Computed values

With r2SCAN, we obtain for cuprous oxide (I4₁/amd) a static dielectric constant of 20. Measurements on Cu2O (cuprite, Pn-3m) find a static permittivity of 7.6 (298 K).
With r2SCAN, we obtain for calcium hexaboride (Pm3̄m) a vibrational free energy (50 K) of 116 meV/atom, a vibrational free energy (100 K) of 115 meV/atom, a vibrational free energy (200 K) of 110 meV/atom, a vibrational free energy (298 K) of 101 meV/atom, a vibrational free energy (600 K) of 46 meV/atom and a vibrational free energy (1000 K) of -74 meV/atom.